First-principles data

Calculations on tetragonal Nd2PdO4 (I4/mmm, tetragonal) with DFT (LDA) yield a density of states within about 0.2 eV of the Fermi level of 2.806 states/eV per atom, a spin polarisation near the Fermi level of 97.45 % and a largest spin moment on one atom of 2.867 μB.

Calculations on orthorhombic W6Mo (Fmmm, orthorhombic) (-1% biaxial strain in the (010) plane) with DFT-PBE yield a density of states within about 0.2 eV of the Fermi level of 0.485 states/eV per atom, an energy relative to the unstrained cell of 5.574 meV/atom and a mean in-plane stress, positive in tension of -5.711 GPa.

With PET-OMAD-S (machine-learned potential), we obtain for orthorhombic ordered Hf0.5Zr0.5VSiGe (Pmm2, orthorhombic) (-1.5% uniaxial strain along [001]) an energy relative to the unstrained cell of 1.178 meV/atom and a uniaxial stress, positive in tension of -1.662 GPa.

With DFT-PBE, we obtain for BaCd2P2 (P-3m1) (+0.5% biaxial strain in the (11-20) plane) a strain normal to the (11-20) plane of -0.278 %.

With SevenNet-0 (machine-learned potential), we obtain for NiCu (P4/nmm) a volume of 11 Å³/atom.

With WC, we obtain for cubic ordered Hf0.75Zr0.25C (Pm-3m, cubic) a density of states within about 0.2 eV of the Fermi level of 0.131 states/eV per atom.

With MACE-MPA-0 (machine-learned potential), we obtain for monoclinic Zn2ScAl3O8 (Cm, monoclinic) a bulk modulus of 171 GPa.

With PET-OMat-S (machine-learned potential), we obtain for a sheet of TaWMoS6 a formation energy of -0.9 eV/atom.